Simulation summary

Task: estimate the DFT-HSE06 result for Be substituting for Mg (2-fold site) in MgB7 in C2/m (1 in 8).
Answer: substitution energy E_sub 1.44 eV

Q: What does DFT-r2SCAN give for the (010) face of RbC in No. 62 (film thickness 7.0 Å)?
A: The ionization potential is 3.16 eV.

Task: estimate the r2SCAN+SOC result for Se substituting for P in La4GePTe2 in P2/m (1 in 4).
Answer: density of states within about 0.4 eV of the Fermi energy 0.354 states/eV per atom

Q: What does r2SCAN+D3(BJ) give for Pb substituting for Ga (site 4 of 5) in In3Ga5Se8 in P3m1 (1 in 15)?
A: The a-axis lattice constant is 3.882 Å, the unit cell dimension c is 32.84 Å, the average bond length at the dopant site (4 nearest neighbors) is 2.801 Å and the relative change in volume per atom is 1.714 %.

Task: estimate the DFT-HSE06 result for a neutral vacancy on the N sublattice (site 3 of 4) in ordered In0.5Al0.5N in No. 31 (32-atom supercell) (remark: doubtful).
Answer: total spin moment per cell 1 μB

Task: estimate the r2SCAN+SOC result for As incorporated on the Si sublattice (site 7 of 11) in Si11C3 in No. 8 (sublattice concentration 1/33) (remark: doubtful: it includes the strain energy of another functional's geometry).
Answer: substitution energy E_sub 0.07 eV

Task: estimate the DFT-r2SCAN result for Mn3Ga4 in No. 166.
Answer: density of states within about 0.2 eV of the Fermi energy 0.435 states/eV per atom, spin polarization near E_F -25.99 % and largest local magnetic moment (spin contribution) 3.162 μB

Task: estimate the DFT-r2SCAN result for Cd incorporated on the Ru sublattice in RuAl2 in No. 139 (sublattice concentration 1/16).
Answer: substitution energy E_sub 3.53 eV